Relaxed structures from a DFT study of SiH(NMe2)3 adsorbed on bare Pd(111)

They can include metastable forms and reference structures, such as a clean host or a free molecule. Learned potentials proposed many of the starting structures, and made any amorphous part.

A slab (C6H19N3Pd64Si), relaxed in r2SCAN+rVV10 with the first 32 atoms held:
93
Lattice="11.0037 0 0 -5.5019 9.5295 0 0 0 28" pbc="T T F"
Pd 0 1.589 5
Pd 2.751 1.589 5
Pd 5.503 1.589 5
Pd 8.254 1.589 5
Pd -1.375 3.971 5
Pd 1.375 3.971 5
Pd 4.127 3.971 5
Pd 6.878 3.971 5
Pd -2.751 6.354 5
Pd 0 6.354 5
Pd 2.751 6.354 5
Pd 5.503 6.354 5
Pd -4.127 8.736 5
Pd -1.375 8.736 5
Pd 1.375 8.736 5
Pd 4.127 8.736 5
Pd 1.375 0.794 7.246
Pd 4.127 0.794 7.246
Pd 6.878 0.794 7.246
Pd 9.629 0.794 7.246
Pd 0 3.177 7.246
Pd 2.751 3.177 7.246
Pd 5.503 3.177 7.246
Pd 8.254 3.177 7.246
Pd -1.375 5.559 7.246
Pd 1.375 5.559 7.246
Pd 4.127 5.559 7.246
Pd 6.878 5.559 7.246
Pd -2.751 7.942 7.246
Pd 0 7.942 7.246
Pd 2.751 7.942 7.246
Pd 5.503 7.942 7.246
Pd 1.369 2.376 9.464
Pd 4.128 2.381 9.475
Pd 6.88 2.378 9.479
Pd 9.623 2.372 9.473
Pd -2.75 4.764 9.461
Pd 0 4.78 9.488
Pd 2.753 4.765 9.47
Pd 5.504 4.765 9.473
Pd 1.366 7.146 9.522
Pd 4.125 7.148 9.47
Pd 6.877 7.146 9.467
Pd -1.359 7.155 9.544
Pd -2.739 9.518 9.504
Pd -0.01 9.523 9.517
Pd 2.728 9.513 9.511
Pd 5.494 9.525 9.475
Pd 0.003 1.575 11.744
Pd 2.733 1.607 11.729
Pd 5.486 1.64 11.741
Pd -1.377 3.945 11.705
Pd 1.394 3.935 11.716
Pd 4.128 3.979 11.734
Pd 6.876 3.988 11.729
Pd -2.783 6.331 11.71
Pd 2.786 6.35 11.729
Pd 5.496 6.352 11.736
Pd -4.149 8.733 11.728
Pd 4.136 8.724 11.745
Pd 8.289 1.599 11.759
Pd 0.011 6.288 11.848
Pd 1.349 8.7 11.874
Pd -1.425 8.758 11.856
H 6.895 0.874 12.538
Si 0.275 8.007 13.798
N 0.11 6.212 14.044
H 2.97 9.106 14.039
H -1.945 5.679 14.104
H -2.834 7.323 14.102
N -1.327 8.82 14.069
H 5.214 1.141 14.238
H 1.433 4.576 14.211
H 2.236 6.157 14.16
H 3.442 1.256 14.27
H -0.818 4.378 14.446
C 1.364 5.619 14.545
H -3.374 8.947 14.483
C 4.302 0.662 14.6
C -1.009 5.445 14.606
C -2.555 8.235 14.625
N 1.257 8.54 15.111
C 2.628 8.999 15.073
H 8.234 0.447 15.565
H 1.381 5.648 15.643
H 3.299 8.29 15.58
H 4.324 0.639 15.697
H -1.105 5.628 15.686
H -2.446 8.034 15.7
H -0.24 7.944 16.466
C 0.78 8.335 16.463
H 1.413 7.62 17.01
H 0.78 9.274 17.033

A slab (C6H19N3Pd64Si), relaxed in r2SCAN+rVV10 with the first 32 atoms held:
93
Lattice="11.0037 0 0 -5.5019 9.5295 0 0 0 28" pbc="T T F"
Pd 0 1.589 5
Pd 2.751 1.589 5
Pd 5.503 1.589 5
Pd 8.254 1.589 5
Pd -1.375 3.971 5
Pd 1.375 3.971 5
Pd 4.127 3.971 5
Pd 6.878 3.971 5
Pd -2.751 6.354 5
Pd 0 6.354 5
Pd 2.751 6.354 5
Pd 5.503 6.354 5
Pd -4.127 8.736 5
Pd -1.375 8.736 5
Pd 1.375 8.736 5
Pd 4.127 8.736 5
Pd 1.375 0.794 7.246
Pd 4.127 0.794 7.246
Pd 6.878 0.794 7.246
Pd 9.629 0.794 7.246
Pd 0 3.177 7.246
Pd 2.751 3.177 7.246
Pd 5.503 3.177 7.246
Pd 8.254 3.177 7.246
Pd -1.375 5.559 7.246
Pd 1.375 5.559 7.246
Pd 4.127 5.559 7.246
Pd 6.878 5.559 7.246
Pd -2.751 7.942 7.246
Pd 0 7.942 7.246
Pd 2.751 7.942 7.246
Pd 5.503 7.942 7.246
Pd 2.744 0.005 9.466
Pd 5.511 0.004 9.494
Pd -1.376 2.39 9.465
Pd 1.37 2.39 9.468
Pd 4.123 2.389 9.478
Pd 6.873 2.39 9.471
Pd -2.752 4.77 9.474
Pd 0.005 4.791 9.505
Pd 2.754 4.779 9.492
Pd 5.499 4.768 9.474
Pd -4.125 7.15 9.472
Pd -1.364 7.146 9.508
Pd 1.378 7.164 9.508
Pd 4.125 7.152 9.498
Pd 2.744 9.528 9.505
Pd 5.475 9.521 9.513
Pd 0.005 1.602 11.728
Pd 2.748 1.598 11.738
Pd 5.487 1.619 11.741
Pd 8.244 1.626 11.71
Pd -1.382 3.969 11.721
Pd 1.391 3.952 11.722
Pd 6.872 3.985 11.736
Pd 5.508 6.341 11.725
Pd -2.762 6.358 11.734
Pd -4.121 8.745 11.732
Pd -1.412 8.765 11.722
Pd 4.127 3.975 11.755
Pd 2.755 6.337 11.804
Pd -0.008 6.356 11.821
Pd 4.13 8.742 11.82
Pd 1.339 8.787 11.816
H 1.397 8.711 13.739
Si 2.178 7.35 13.794
N 0.326 6.524 13.867
N 3.825 8.532 13.867
H 8.274 0.828 14.085
H 1.061 4.548 14.056
H 5.161 6.901 14.053
H -0.714 8.356 14.091
H -0.701 4.71 14.241
H 5.91 8.506 14.239
H 10.029 0.944 14.348
H -1.706 6.901 14.337
C 9.145 0.314 14.502
H 3.575 4.926 14.451
C 0.265 5.182 14.461
C -0.715 7.342 14.501
C 5.015 7.909 14.459
N 2.619 6.582 15.306
C 3.336 5.339 15.437
H 4.9 7.836 15.548
H 8.994 0.182 15.583
H 0.384 5.247 15.55
H -0.533 7.397 15.584
H 2.744 4.588 15.984
H 4.281 5.474 15.986
H 1.727 8.121 16.418
C 2.271 7.185 16.567
H 1.634 6.521 17.175
H 3.165 7.409 17.172

A slab (C6H19N3Pd64Si), relaxed in r2SCAN+rVV10 with the first 32 atoms held:
93
Lattice="11.0037 0 0 -5.5019 9.5295 0 0 0 28" pbc="T T F"
Pd 0 1.589 5
Pd 2.751 1.589 5
Pd 5.503 1.589 5
Pd 8.254 1.589 5
Pd -1.375 3.971 5
Pd 1.375 3.971 5
Pd 4.127 3.971 5
Pd 6.878 3.971 5
Pd -2.751 6.354 5
Pd 0 6.354 5
Pd 2.751 6.354 5
Pd 5.503 6.354 5
Pd -4.127 8.736 5
Pd -1.375 8.736 5
Pd 1.375 8.736 5
Pd 4.127 8.736 5
Pd 1.375 0.794 7.246
Pd 4.127 0.794 7.246
Pd 6.878 0.794 7.246
Pd 9.629 0.794 7.246
Pd 0 3.177 7.246
Pd 2.751 3.177 7.246
Pd 5.503 3.177 7.246
Pd 8.254 3.177 7.246
Pd -1.375 5.559 7.246
Pd 1.375 5.559 7.246
Pd 4.127 5.559 7.246
Pd 6.878 5.559 7.246
Pd -2.751 7.942 7.246
Pd 0 7.942 7.246
Pd 2.751 7.942 7.246
Pd 5.503 7.942 7.246
Pd -1.367 2.38 9.464
Pd 1.379 2.383 9.468
Pd 4.124 2.381 9.47
Pd 6.878 2.381 9.473
Pd -2.752 4.765 9.469
Pd 0.002 4.781 9.501
Pd 2.756 4.78 9.504
Pd 5.506 4.765 9.472
Pd -4.127 7.148 9.469
Pd -1.353 7.138 9.51
Pd 4.107 7.135 9.509
Pd -5.499 9.524 9.47
Pd -2.747 9.524 9.473
Pd 0.004 9.527 9.47
Pd 2.75 9.524 9.464
Pd 1.376 7.126 9.556
Pd 0.015 1.576 11.734
Pd 2.759 1.578 11.738
Pd 5.51 1.59 11.732
Pd 8.266 1.59 11.714
Pd -1.383 3.944 11.705
Pd 1.384 3.931 11.708
Pd 4.151 3.948 11.714
Pd 6.885 3.963 11.74
Pd -2.761 6.347 11.72
Pd 5.527 6.348 11.728
Pd -4.116 8.731 11.741
Pd 4.152 8.75 11.716
Pd -1.377 8.751 11.727
Pd 1.382 8.753 11.721
Pd 0.008 6.348 11.89
Pd 2.765 6.354 11.896
H 2.238 9.268 13.735
H 4.071 4.505 14.038
H -1.441 4.557 14.018
N -0.139 6.216 14.141
H -2.18 6.748 14.084
H 0.267 4.123 14.157
H 2.344 4.158 14.153
N 2.859 6.229 14.183
H 4.926 6.623 14.191
H -1.076 8.121 14.289
H 6.324 0.601 14.362
H 3.923 8.068 14.359
C -0.493 4.823 14.507
C 3.135 4.81 14.526
C -1.26 7.085 14.58
C 7.212 0.023 14.659
C 4.019 7.025 14.658
Si 1.354 6.754 14.982
H 7.879 0.688 15.223
N 1.365 8.387 15.446
H -0.618 4.722 15.594
H 3.244 4.681 15.611
H -1.407 7.023 15.668
H 4.12 6.964 15.751
H 1.296 6.007 16.27
H -0.226 9.297 16.51
C 0.717 8.765 16.694
H 0.503 7.889 17.306
H 1.371 9.432 17.267

A slab (C6H19N3Pd64Si), relaxed in r2SCAN+rVV10 with the first 32 atoms held:
93
Lattice="11.0037 0 0 -5.5019 9.5295 0 0 0 28" pbc="T T F"
Pd 0 1.589 5
Pd 2.751 1.589 5
Pd 5.503 1.589 5
Pd 8.254 1.589 5
Pd -1.375 3.971 5
Pd 1.375 3.971 5
Pd 4.127 3.971 5
Pd 6.878 3.971 5
Pd -2.751 6.354 5
Pd 0 6.354 5
Pd 2.751 6.354 5
Pd 5.503 6.354 5
Pd -4.127 8.736 5
Pd -1.375 8.736 5
Pd 1.375 8.736 5
Pd 4.127 8.736 5
Pd 1.375 0.794 7.246
Pd 4.127 0.794 7.246
Pd 6.878 0.794 7.246
Pd 9.629 0.794 7.246
Pd 0 3.177 7.246
Pd 2.751 3.177 7.246
Pd 5.503 3.177 7.246
Pd 8.254 3.177 7.246
Pd -1.375 5.559 7.246
Pd 1.375 5.559 7.246
Pd 4.127 5.559 7.246
Pd 6.878 5.559 7.246
Pd -2.751 7.942 7.246
Pd 0 7.942 7.246
Pd 2.751 7.942 7.246
Pd 5.503 7.942 7.246
Pd 1.38 2.381 9.481
Pd 4.131 2.38 9.477
Pd 6.882 2.38 9.486
Pd 9.628 2.377 9.481
Pd -2.747 4.762 9.481
Pd 0.004 4.762 9.48
Pd 2.754 4.761 9.481
Pd 5.506 4.766 9.485
Pd -4.125 7.146 9.484
Pd -1.372 7.145 9.481
Pd 1.379 7.149 9.483
Pd 4.131 7.141 9.478
Pd -5.497 9.528 9.477
Pd -2.751 9.524 9.485
Pd 0.003 9.526 9.486
Pd 2.75 9.528 9.477
Pd 0.017 1.589 11.734
Pd 2.767 1.586 11.741
Pd 5.509 1.583 11.738
Pd -1.361 3.968 11.739
Pd 1.387 3.963 11.743
Pd 4.135 3.955 11.741
Pd 6.89 3.961 11.741
Pd -2.736 6.343 11.737
Pd 0.007 6.339 11.741
Pd 2.758 6.336 11.736
Pd -1.365 8.727 11.741
Pd 4.137 8.726 11.718
Pd 8.27 1.585 11.752
Pd 5.507 6.338 11.755
Pd -4.114 8.736 11.752
Pd 1.383 8.72 11.754
H 8.678 1.222 13.747
H 5.279 6.537 13.75
H -4.64 8.889 13.746
H 1.664 8.648 13.751
C 8.531 1.231 14.868
C 5.465 6.572 14.869
C -4.561 8.766 14.867
C 1.599 8.83 14.869
H 6.457 6.133 15.02
H 0.73 9.48 15.015
H 7.676 1.89 15.059
H -3.568 8.345 15.057
H 0.878 0.237 15.295
H 9.433 1.668 15.297
H 4.705 5.936 15.324
H 1.416 7.858 15.328
N 5.398 7.914 15.364
N 2.8 9.433 15.366
Si 4.013 8.525 16.201
H 3.296 7.297 16.63
N 10.135 0.053 17.395
H 8.357 1.154 17.584
H -4.54 8.571 17.581
H 0.999 0.74 18.087
C 9.32 1.04 18.079
H 9.82 2.017 18.09
C -5.11 9.355 18.077
H 9.137 0.752 19.123
H 5.733 9.055 19.121

A slab (C6H19N3Pd64Si), relaxed in r2SCAN+rVV10 with the first 32 atoms held:
93
Lattice="11.0037 0 0 -5.5019 9.5295 0 0 0 28" pbc="T T F"
Pd 0 1.589 5
Pd 2.751 1.589 5
Pd 5.503 1.589 5
Pd 8.254 1.589 5
Pd -1.375 3.971 5
Pd 1.375 3.971 5
Pd 4.127 3.971 5
Pd 6.878 3.971 5
Pd -2.751 6.354 5
Pd 0 6.354 5
Pd 2.751 6.354 5
Pd 5.503 6.354 5
Pd -4.127 8.736 5
Pd -1.375 8.736 5
Pd 1.375 8.736 5
Pd 4.127 8.736 5
Pd 1.375 0.794 7.246
Pd 4.127 0.794 7.246
Pd 6.878 0.794 7.246
Pd 9.629 0.794 7.246
Pd 0 3.177 7.246
Pd 2.751 3.177 7.246
Pd 5.503 3.177 7.246
Pd 8.254 3.177 7.246
Pd -1.375 5.559 7.246
Pd 1.375 5.559 7.246
Pd 4.127 5.559 7.246
Pd 6.878 5.559 7.246
Pd -2.751 7.942 7.246
Pd 0 7.942 7.246
Pd 2.751 7.942 7.246
Pd 5.503 7.942 7.246
Pd -0.001 0.006 9.47
Pd 2.749 0.006 9.474
Pd 5.502 0.004 9.471
Pd 8.257 0 9.458
Pd -1.37 2.397 9.499
Pd 1.376 2.395 9.507
Pd 4.124 2.383 9.478
Pd 6.876 2.381 9.473
Pd -2.74 4.756 9.506
Pd -0.013 4.777 9.547
Pd 2.733 4.752 9.504
Pd 5.495 4.764 9.472
Pd -1.364 7.144 9.504
Pd 1.367 7.137 9.49
Pd 4.119 7.144 9.467
Pd 6.874 7.147 9.465
Pd 5.497 1.598 11.74
Pd 8.238 1.567 11.716
Pd 4.135 3.973 11.743
Pd 6.855 3.968 11.724
Pd -2.789 6.374 11.72
Pd 2.786 6.353 11.718
Pd 5.498 6.352 11.737
Pd -4.125 8.721 11.729
Pd 4.129 8.729 11.724
Pd -1.385 8.757 11.719
Pd 1.389 8.767 11.708
Pd -0.008 1.543 11.755
Pd 2.788 1.583 11.777
Pd 0.007 6.41 11.847
Pd -1.423 3.952 11.853
Pd 1.346 4.004 11.889
H 1.397 2.286 12.561
Si 0.268 4.689 13.807
N 0.121 6.486 14.045
H 2.963 3.598 14.062
N -1.341 3.893 14.072
H -2.833 5.405 14.09
H 2.248 6.515 14.144
H -1.927 7.043 14.121
H -0.324 2.032 14.245
H 1.466 8.106 14.2
H 8.907 1.934 14.252
H 7.611 3.788 14.468
C 1.386 7.064 14.535
H -0.783 8.327 14.466
C -1.235 2.518 14.596
C -2.567 4.491 14.617
C -0.986 7.262 14.619
C 2.617 3.708 15.094
N 1.239 4.145 15.126
H 2.735 2.737 15.594
H 3.276 4.431 15.597
H 1.412 7.034 15.633
H -1.229 2.535 15.694
H -2.466 4.692 15.693
H -1.077 7.072 15.698
C 0.754 4.347 16.476
H -0.273 4.72 16.474
H 0.767 3.408 17.047
H 1.373 5.072 17.024

A slab (C6H19N3Pd64Si), relaxed in rev-vdW-DF2 with the first 32 atoms held:
93
Lattice="11.0752 0 0 -5.5376 9.5914 0 0 0 28.182" pbc="T T F"
Pd 0 1.599 5.033
Pd 2.769 1.599 5.033
Pd 5.539 1.599 5.033
Pd 8.308 1.599 5.033
Pd -1.384 3.997 5.033
Pd 1.384 3.997 5.033
Pd 4.154 3.997 5.033
Pd 6.923 3.997 5.033
Pd -2.769 6.395 5.033
Pd 0 6.395 5.033
Pd 2.769 6.395 5.033
Pd 5.539 6.395 5.033
Pd -4.154 8.793 5.033
Pd -1.384 8.793 5.033
Pd 1.384 8.793 5.033
Pd 4.154 8.793 5.033
Pd 1.384 0.799 7.293
Pd 4.154 0.799 7.293
Pd 6.923 0.799 7.293
Pd 9.692 0.799 7.293
Pd 0 3.198 7.293
Pd 2.769 3.198 7.293
Pd 5.539 3.198 7.293
Pd 8.308 3.198 7.293
Pd -1.384 5.595 7.293
Pd 1.384 5.595 7.293
Pd 4.154 5.595 7.293
Pd 6.923 5.595 7.293
Pd -2.769 7.994 7.293
Pd 0 7.994 7.293
Pd 2.769 7.994 7.293
Pd 5.539 7.994 7.293
Pd 2.76 0.005 9.526
Pd -1.386 2.406 9.524
Pd 1.377 2.404 9.528
Pd 4.148 2.403 9.539
Pd 6.915 2.405 9.531
Pd -2.772 4.801 9.534
Pd 2.77 4.81 9.549
Pd 5.532 4.799 9.533
Pd -4.154 7.197 9.531
Pd 5.546 0.003 9.554
Pd 0.003 4.822 9.564
Pd -1.374 7.192 9.568
Pd 1.384 7.209 9.567
Pd 4.148 7.2 9.557
Pd 2.761 9.589 9.565
Pd 5.508 9.583 9.573
Pd -0.001 1.611 11.799
Pd 2.761 1.607 11.811
Pd 5.52 1.627 11.814
Pd 8.294 1.633 11.778
Pd -1.395 3.994 11.79
Pd 1.395 3.978 11.789
Pd 4.15 4 11.824
Pd 6.913 4.01 11.809
Pd -2.781 6.399 11.804
Pd 5.541 6.381 11.792
Pd -4.152 8.801 11.801
Pd -1.422 8.821 11.79
Pd -0.008 6.398 11.903
Pd 2.769 6.378 11.872
Pd 1.345 8.841 11.886
Pd 4.152 8.794 11.904
H 1.414 8.748 13.823
Si 2.199 7.379 13.887
N 0.333 6.556 13.975
N 3.851 8.573 13.975
H 5.206 6.942 14.149
H 8.311 0.804 14.204
H 1.056 4.562 14.15
H -0.69 8.408 14.208
H -0.714 4.742 14.352
H 5.945 8.561 14.353
H 10.077 0.936 14.467
H 3.604 4.936 14.515
H -1.703 6.953 14.458
C 9.194 0.292 14.62
C 0.265 5.208 14.567
C -0.7 7.386 14.618
C 5.049 7.951 14.567
N 2.651 6.588 15.402
C 3.369 5.34 15.513
H 9.047 0.152 15.71
H 0.391 5.266 15.665
H -0.511 7.435 15.71
H 4.933 7.869 15.665
H 2.776 4.577 16.06
H 4.325 5.468 16.064
H 1.762 8.127 16.537
C 2.308 7.181 16.674
H 1.667 6.507 17.282
H 3.212 7.397 17.283

A slab (C6H19N3Pd64Si), relaxed in vdW-DF2 with the first 32 atoms held:
93
Lattice="11.5682 0 0 -5.7841 10.0183 0 0 0 29.4364" pbc="T T F"
Pd 0 1.671 5.257
Pd 2.892 1.671 5.257
Pd 5.785 1.671 5.257
Pd 8.677 1.671 5.257
Pd -1.446 4.175 5.257
Pd 1.445 4.175 5.257
Pd 4.339 4.175 5.257
Pd 7.231 4.175 5.257
Pd -2.892 6.68 5.257
Pd 0 6.68 5.257
Pd 2.892 6.68 5.257
Pd 5.785 6.68 5.257
Pd -4.339 9.184 5.257
Pd -1.446 9.184 5.257
Pd 1.445 9.184 5.257
Pd 4.339 9.184 5.257
Pd 1.445 0.835 7.618
Pd 4.339 0.835 7.618
Pd 7.231 0.835 7.618
Pd 10.123 0.835 7.618
Pd 0 3.34 7.618
Pd 2.892 3.34 7.618
Pd 5.785 3.34 7.618
Pd 8.677 3.34 7.618
Pd -1.446 5.844 7.618
Pd 1.445 5.844 7.618
Pd 4.339 5.844 7.618
Pd 7.231 5.844 7.618
Pd -2.892 8.349 7.618
Pd 0 8.349 7.618
Pd 2.892 8.349 7.618
Pd 5.785 8.349 7.618
Pd 2.892 0.011 9.938
Pd 5.795 0 9.949
Pd -1.445 2.505 9.94
Pd 1.444 2.521 9.945
Pd 7.229 2.504 9.947
Pd 5.779 5.011 9.943
Pd 8.672 5.01 9.944
Pd -4.337 7.517 9.938
Pd 4.336 2.517 9.957
Pd 0.002 5.034 9.996
Pd 2.894 5.044 9.992
Pd -1.427 7.505 9.998
Pd 1.425 7.502 10.037
Pd 4.319 7.524 9.995
Pd 2.899 10.002 9.994
Pd 5.757 10.006 9.991
Pd 0.025 1.689 12.306
Pd 2.904 1.686 12.326
Pd 5.785 1.677 12.326
Pd 8.661 1.684 12.301
Pd -1.469 4.141 12.289
Pd 1.479 4.166 12.314
Pd 4.342 4.182 12.332
Pd 7.217 4.17 12.322
Pd -2.922 6.675 12.303
Pd 5.802 6.652 12.291
Pd -4.297 9.2 12.295
Pd -1.459 9.217 12.3
Pd 1.408 9.196 12.332
Pd 2.9 6.722 12.504
Pd 4.394 9.202 12.466
Pd -0.07 6.631 12.575
Si 2.888 7.728 14.626
N -0.194 6.536 14.655
N 4.296 8.944 14.726
H 5.82 7.449 14.835
H -1.185 4.634 14.879
H 0.599 4.59 14.873
H 4.338 5.226 14.932
H -1.154 8.403 14.892
H 8.838 0.644 14.997
H -2.268 7.012 14.999
H 1.764 8.618 15.013
H -5.182 9.104 15.116
H 10.569 0.932 15.244
C -0.268 5.174 15.192
C -1.248 7.371 15.239
C 5.568 8.404 15.3
C 9.755 0.221 15.405
C 3.828 5.335 15.891
N 3.042 6.577 15.926
H 3.182 4.457 16.027
H -0.281 5.218 16.291
H -1.145 7.359 16.335
H 5.456 8.255 16.382
H 9.629 0.06 16.485
H 4.583 5.326 16.689
H 1.666 7.63 17.144
C 2.309 6.75 17.19
H 1.682 5.875 17.403
H 3.004 6.874 18.033

A slab (C6H19N3Pd64Si), relaxed in rev-vdW-DF2 with the first 32 atoms held:
93
Lattice="11.0752 0 0 -5.5376 9.5914 0 0 0 28.182" pbc="T T F"
Pd 0 1.599 5.033
Pd 2.769 1.599 5.033
Pd 5.539 1.599 5.033
Pd 8.308 1.599 5.033
Pd -1.384 3.997 5.033
Pd 1.384 3.997 5.033
Pd 4.154 3.997 5.033
Pd 6.923 3.997 5.033
Pd -2.769 6.395 5.033
Pd 0 6.395 5.033
Pd 2.769 6.395 5.033
Pd 5.539 6.395 5.033
Pd -4.154 8.793 5.033
Pd -1.384 8.793 5.033
Pd 1.384 8.793 5.033
Pd 4.154 8.793 5.033
Pd 1.384 0.799 7.293
Pd 4.154 0.799 7.293
Pd 6.923 0.799 7.293
Pd 9.692 0.799 7.293
Pd 0 3.198 7.293
Pd 2.769 3.198 7.293
Pd 5.539 3.198 7.293
Pd 8.308 3.198 7.293
Pd -1.384 5.595 7.293
Pd 1.384 5.595 7.293
Pd 4.154 5.595 7.293
Pd 6.923 5.595 7.293
Pd -2.769 7.994 7.293
Pd 0 7.994 7.293
Pd 2.769 7.994 7.293
Pd 5.539 7.994 7.293
Pd 1.377 2.392 9.522
Pd 4.153 2.398 9.533
Pd 6.924 2.396 9.537
Pd 9.685 2.39 9.532
Pd -2.769 4.797 9.522
Pd -0.002 4.813 9.549
Pd 2.769 4.798 9.529
Pd 5.538 4.798 9.535
Pd 4.151 7.196 9.53
Pd 6.921 7.194 9.527
Pd 5.529 9.589 9.534
Pd -1.368 7.203 9.608
Pd 1.372 7.195 9.582
Pd -2.757 9.58 9.564
Pd -0.012 9.586 9.576
Pd 2.745 9.577 9.57
Pd 0 1.589 11.815
Pd 2.75 1.618 11.796
Pd 8.338 1.614 11.828
Pd 5.52 1.652 11.806
Pd -1.388 3.975 11.776
Pd 1.399 3.963 11.782
Pd 4.152 4.006 11.805
Pd 6.92 4.016 11.802
Pd -2.8 6.376 11.783
Pd 2.802 6.394 11.795
Pd 5.531 6.397 11.809
Pd -4.177 8.792 11.797
Pd 4.161 8.784 11.813
Pd 0.011 6.33 11.934
Pd -1.434 8.816 11.938
Pd 1.355 8.758 11.948
H 6.937 0.875 12.619
Si 0.301 8.071 13.902
H 2.979 9.231 14.145
H -1.916 5.724 14.249
H 2.285 6.224 14.24
N 0.146 6.262 14.152
H -2.817 7.361 14.219
N -1.32 8.88 14.169
H 5.252 1.155 14.324
H 1.487 4.628 14.318
H 3.469 1.257 14.381
H -0.773 4.42 14.588
C 1.415 5.68 14.645
H -3.374 8.99 14.611
C 4.343 0.665 14.701
C -0.966 5.495 14.741
C -2.539 8.282 14.743
N 1.281 8.611 15.23
C 2.634 9.13 15.186
H 8.235 0.536 15.664
H 3.337 8.454 15.715
H 4.38 0.643 15.806
H -1.044 5.689 15.829
H 1.447 5.72 15.75
H -2.414 8.081 15.825
H -0.206 7.97 16.594
C 0.808 8.397 16.586
H 1.469 7.702 17.142
H 0.777 9.347 17.156

A slab (C6H19N3Pd64Si), relaxed in vdW-DF2 with the first 32 atoms held:
93
Lattice="11.5682 0 0 -5.7841 10.0183 0 0 0 29.4364" pbc="T T F"
Pd 0 1.671 5.257
Pd 2.892 1.671 5.257
Pd 5.785 1.671 5.257
Pd 8.677 1.671 5.257
Pd -1.446 4.175 5.257
Pd 1.445 4.175 5.257
Pd 4.339 4.175 5.257
Pd 7.231 4.175 5.257
Pd -2.892 6.68 5.257
Pd 0 6.68 5.257
Pd 2.892 6.68 5.257
Pd 5.785 6.68 5.257
Pd -4.339 9.184 5.257
Pd -1.446 9.184 5.257
Pd 1.445 9.184 5.257
Pd 4.339 9.184 5.257
Pd 1.445 0.835 7.618
Pd 4.339 0.835 7.618
Pd 7.231 0.835 7.618
Pd 10.123 0.835 7.618
Pd 0 3.34 7.618
Pd 2.892 3.34 7.618
Pd 5.785 3.34 7.618
Pd 8.677 3.34 7.618
Pd -1.446 5.844 7.618
Pd 1.445 5.844 7.618
Pd 4.339 5.844 7.618
Pd 7.231 5.844 7.618
Pd -2.892 8.349 7.618
Pd 0 8.349 7.618
Pd 2.892 8.349 7.618
Pd 5.785 8.349 7.618
Pd 1.431 2.497 9.938
Pd 4.335 2.505 9.947
Pd -2.892 5.012 9.939
Pd 2.889 5.012 9.945
Pd -4.338 7.516 9.944
Pd 4.336 7.52 9.944
Pd 7.234 2.502 9.955
Pd 10.111 2.493 9.952
Pd -0.004 5.036 9.977
Pd 5.784 5.013 9.953
Pd -1.425 7.526 10.041
Pd 1.43 7.52 10.013
Pd -2.876 10.003 9.989
Pd -0.01 10.008 10.006
Pd 2.852 9.996 10.012
Pd 5.769 10.016 9.955
Pd -0.006 1.656 12.336
Pd 2.864 1.7 12.309
Pd 5.761 1.738 12.314
Pd -1.454 4.144 12.29
Pd 1.462 4.131 12.295
Pd 4.337 4.19 12.322
Pd 7.228 4.201 12.319
Pd -2.928 6.66 12.294
Pd 2.933 6.684 12.296
Pd 5.777 6.686 12.328
Pd -4.372 9.185 12.315
Pd 4.336 9.171 12.338
Pd 8.711 1.672 12.362
Pd 0.018 6.598 12.467
Pd -1.516 9.225 12.469
Pd 1.365 9.109 12.587
H 7.226 0.923 13.045
Si 0.357 8.488 14.637
N 0.199 6.665 14.826
H -1.873 6.134 14.947
H 2.345 6.558 14.898
N -1.272 9.301 14.859
H 3.043 9.676 14.864
H 5.515 1.181 14.965
H 1.514 5.001 15.012
H -2.791 7.792 14.952
H 3.748 1.258 15.054
H -0.749 4.84 15.316
C 1.478 6.049 15.319
H -3.327 9.415 15.34
C 4.629 0.693 15.366
C -0.935 5.909 15.441
C -2.505 8.705 15.46
C 2.724 9.556 15.899
N 1.35 9.038 15.965
H 8.578 0.517 16.394
H 1.527 6.105 16.414
H 3.428 8.873 16.398
H 4.687 0.698 16.462
H -1.017 6.127 16.515
H -2.369 8.508 16.533
H -0.118 8.432 17.379
C 0.896 8.836 17.35
H 1.552 8.136 17.888
H 0.896 9.784 17.906
